Computed values

Task: estimate the DFT-HSE06 result for the Sn_Ga-Mn_Ga complex in gallium mononitride (M_tot = 4 μ_B at q = +1, M_tot = 5 μ_B at q = 0).
Answer: ΔQ (+1/0) 1.43 amu^½ Å and maximum displacement of any atom between the q = +1 and q = 0 geometries 0.16 Å

Q: What does DFT-r2SCAN give for Mg on Si's site next to interstitial F in 4H-SiC [P63mc] (on the hexagonal site of Si, net spin 1 μB at charge -2 and 0 μB at charge -3) (remark: one charge is never the lowest (negative U); the pair isn't bound at some charges)?
A: The ΔQ (-2/-3) is 1.28 amu^½ Å and the maximum displacement of any atom between the q = -2 and q = -3 geometries is 0.17 Å.

Task: estimate the DD-r²SCAN result for N_B in zinc-blende boron nitride (μ_tot(q = -1) = 1 μB, μ_tot(q = -2) = 0 μB, q = -2 in a metastable atomic configuration).
Answer: ΔQ (-1/-2) 0.87 amu^½ Å and maximum displacement of any atom between the q = -1 and q = -2 geometries 0.13 Å

Q: What does DFT-r2SCAN give for the Hᵢ-Va_O complex in monoclinic hafnium(IV) oxide (oxygen site having 4 hafnium neighbours, mean distance 2.20 Å, excess of spin-up over spin-down worth 0 μB at charge -1 and 1 μB at charge -2)?
A: The ΔQ (-1/-2) is 2.09 amu^½ Å and the maximum displacement of any atom between the q = -1 and q = -2 geometries is 0.10 Å.

Task: estimate the DFT-HSE06 result for Mg_C in cubic diamond (carbon) (M_tot = 2 μ_B at q = 0, M_tot = 1 μ_B at q = -1).
Answer: ΔQ (0/-1) 0.37 amu^½ Å and maximum displacement of any atom between the q = 0 and q = -1 geometries 0.06 Å

Q: What does DFT-r2SCAN give for Ge_Y in bixbyite yttrium sesquioxide (yttrium site having 6 oxygen neighbours, mean distance 2.28 Å, excess of spin-up over spin-down worth 1 μB at charge -2 and 0 μB at charge -3)?
A: The ΔQ (-2/-3) is 2.12 amu^½ Å and the maximum displacement of any atom between the q = -2 and q = -3 geometries is 0.13 Å.

Task: estimate the DD-r²SCAN result for the Hf_Si-F_O complex in low quartz (silicon(IV) oxide) (μ_tot(q = +1) = 0 μB, μ_tot(q = 0) = 1 μB, q = +1 in a metastable atomic configuration) (remark: it has rearranged away from the named sites; one charge is never the lowest (negative U)).
Answer: ΔQ (+1/0) 6.67 amu^½ Å and maximum displacement of any atom between the q = +1 and q = 0 geometries 0.81 Å

Task: estimate the DD-r²SCAN result for Cr_Ti in tetragonal strontium titanium trioxide (M_tot = 1 μ_B at q = +1, M_tot = 2 μ_B at q = 0) (remark: depends on the cell's size; may include a distortion of the host itself).
Answer: ΔQ (+1/0) 2.92 amu^½ Å and maximum displacement of any atom between the q = +1 and q = 0 geometries 0.22 Å

Task: estimate the DFT-r2SCAN result for the Va_O-Si_Hf complex in hafnium zirconate [Pc] (on the O sublattice with 2 Hf and 1 Zr neighbours, average bond length 2.11 Å, total magnetization 0 μB for q = 0 and 1 μB for q = -1, in a metastable structure at q = -1) (remark: it has rearranged away from the named sites).
Answer: ΔQ (0/-1) 2.01 amu^½ Å and maximum displacement of any atom between the q = 0 and q = -1 geometries 0.17 Å

Task: estimate the DFT-r2SCAN result for the Ge_Si-C_Si complex in beta-trisilicon tetranitride (μ_tot(q = 0) = 0 μB, μ_tot(q = -1) = 1 μB, q = 0 in a metastable atomic configuration).
Answer: ΔQ (0/-1) 3.32 amu^½ Å and maximum displacement of any atom between the q = 0 and q = -1 geometries 0.49 Å

Q: What does HISS give for C_O in A-type lanthanum sesquioxide (μ_tot(q = +5) = 1 μB, μ_tot(q = +4) = 0 μB, q = +5 in a metastable atomic configuration) (remark: it has rearranged away from the named sites; one charge is never the lowest (negative U); an unsure charge correction)?
A: The ΔQ (+5/+4) is 3.49 amu^½ Å and the maximum displacement of any atom between the q = +5 and q = +4 geometries is 0.20 Å.

Task: estimate the DFT-r2SCAN result for Pt_Ge in rutile germanium(IV) oxide [P4₂/mnm] (M_tot = 1 μ_B at q = +1, M_tot = 0 μ_B at q = 0).
Answer: ΔQ (+1/0) 0.74 amu^½ Å and maximum displacement of any atom between the q = +1 and q = 0 geometries 0.04 Å